{"compound": "Zr3Tl2N2", "space_group": "R-3m", "method": "r2SCAN", "crystal density [g/cm³]": 9.69, "energy relative to the most stable decomposition products [meV per atom]": 123, "cohesive energy Ec [eV atom⁻¹]": 5.47, "electronic density of states at the Fermi level N(EF) [per eV per atom]": 0.60}
{"compound": "TaLiSiO5", "space_group": "Pnma", "method": "r2SCAN", "shear modulus [GPa]": 67, "modulus of elasticity [GPa]": 171}
{"compound": "magnesium manganese iron hydride Mg5Mn2Fe3H20", "space_group": "R3", "method": "HSE06", "theoretical bandgap [eV]": 3.4}
{"compound": "Mg2ScO5B", "space_group": "Pbam", "method": "r2SCAN", "shear modulus [GPa]": 91, "modulus of elasticity [GPa]": 230}
{"compound": "HfTi4N6", "space_group": "Cmcm", "method": "r2SCAN", "crystal density [g/cm³]": 6.83, "energy relative to the most stable decomposition products [meV per atom]": 11, "cohesive energy Ec [eV atom⁻¹]": 6.73, "electronic density of states at the Fermi level N(EF) [per eV per atom]": 0.33}
{"compound": "titanium tantalum sulfide TiTa3S6", "space_group": "P6_322", "system": "(0001) face, slab: large", "method": "r2SCAN", "H adsorption energy (r2SCAN) [eV]": -0.55, "OH adsorption energy (r2SCAN) [eV]": -2.40, "r2SCAN adsorption energy of H relative to that of OH [eV]": 1.85}
{"compound": "scandium gallium nitride Sc9GaN9", "space_group": "P4/mmm", "method": "r2SCAN", "bulk modulus B0 [GPa]": 179}
{"compound": "V3Rh2B4", "space_group": "Immm", "system": "(010) surface", "method": "r2SCAN", "surface formation energy [J m-2]": 2.2}
{"compound": "AuCu11Sr3CsO16", "space_group": "C2/m", "method": "HSE06", "volume [Å3/atom]": 15}
{"compound": "SrNd2Ga2O7", "space_group": "Cc", "method": "r2SCAN", "bulk modulus B0 [GPa]": 154}
{"compound": "SnMg2SrKSi", "space_group": "P4/nmm", "method": "r2SCAN+rVV10", "crystal density [g/cm³]": 3.11, "energy relative to the most stable decomposition products [meV per atom]": 41, "cohesive energy Ec [eV atom⁻¹]": 2.84, "electronic density of states at the Fermi level N(EF) [per eV per atom]": 0.21}
{"compound": "ScSbSe3", "space_group": "R3m", "system": "neutral V_Sc, Sc-rich conditions", "method": "r2SCAN+rVV10", "defect formation enthalpy ΔHf [eV]": 6.4}
{"compound": "MgSeO3·2H2O", "space_group": "P2_1/c", "method": "r2SCAN", "volume [Å3/atom]": 10}
{"compound": "indium gallium phosphide InGaP2", "space_group": "P-42c", "system": "without spin polarization", "method": "r2SCAN", "crystal density [g/cm³]": 4.47, "cohesive energy Ec [eV atom⁻¹]": 3.43}
{"compound": "NaLi2Cu3Zn2Al6S14", "space_group": "C222", "method": "HSE06", "magnetic moment per atom [μ_B/atom]": 0.0}
{"compound": "hafnium indium carbide Hf4In3C2", "space_group": "P6_3/mmc", "method": "r2SCAN", "volume [Å3/atom]": 19}
{"compound": "strontium calcium hafnium oxide SrCaHf2O6", "space_group": "Pmc2_1", "method": "r2SCAN+rVV10", "volume [Å3/atom]": 13}
{"compound": "(210) Ga3BAs4 surface", "space_group": "Pmn2_1", "method": "r2SCAN", "surface formation energy [J m-2]": 0.7}
{"compound": "In34GaBi33O", "space_group": "P1", "method": "r2SCAN", "crystal density [g/cm³]": 8.36, "energy relative to the most stable decomposition products [meV per atom]": 82, "cohesive energy Ec [eV atom⁻¹]": 2.41, "electronic density of states at the Fermi level N(EF) [per eV per atom]": 0.23}
{"compound": "IrCo7Li8C32O32", "space_group": "P-43m", "method": "r2SCAN", "enthalpy of formation [eV atom⁻¹]": -0.8}
{"compound": "iron nickel antimonide FeNiSb6", "space_group": "Pn-3", "method": "r2SCANh", "enthalpy of formation [eV atom⁻¹]": -0.1}
{"compound": "NaLi5Ni6Sn6", "space_group": "P21/m", "system": "(101) surface, no spin", "method": "r2SCAN", "surface formation energy [J m-2]": 0.7}
{"compound": "Pt2AgCd intermetallic", "space_group": "R-3m", "method": "r2SCAN+rVV10", "enthalpy of formation [eV atom⁻¹]": -0.1}
{"compound": "bismuth tantalum oxide BiTaO5", "space_group": "Cc", "method": "HSE06", "theoretical bandgap [eV]": 2.1}
{"compound": "Sr3La2Pb3 intermetallic", "space_group": "P6_3/mcm", "method": "r2SCAN", "bulk modulus B0 [GPa]": 34}
{"compound": "strontium titanium oxide SrTi2O5", "space_group": "Pmmn", "method": "HSE06", "theoretical bandgap [eV]": 4.9}
{"compound": "barium calcium copper silicide Ba2CaCu2Si2", "space_group": "P-3m1", "method": "r2SCAN+rVV10", "crystal density [g/cm³]": 4.17, "energy relative to the most stable decomposition products [meV per atom]": 51, "cohesive energy Ec [eV atom⁻¹]": 3.87, "electronic density of states at the Fermi level N(EF) [per eV per atom]": 0.58}
{"compound": "magnesium gallium tin phosphide MgGa3SnP5", "space_group": "P1", "method": "HSE06", "theoretical bandgap [eV]": 2.3}
{"compound": "Ga8Ge", "space_group": "Fmmm", "method": "r2SCAN+rVV10", "enthalpy of formation [eV atom⁻¹]": 0.1}
{"compound": "Co18Ni14IrCu7 intermetallic", "space_group": "R3m", "method": "r2SCAN", "enthalpy of formation [eV atom⁻¹]": 0.0}
{"compound": "MgLi2SiTe4", "space_group": "I-42m", "method": "r2SCAN+rVV10", "shear modulus [GPa]": 12, "modulus of elasticity [GPa]": 32}
{"compound": "Pd5AuSn2 intermetallic", "space_group": "Immm", "method": "r2SCAN", "volume [Å3/atom]": 16}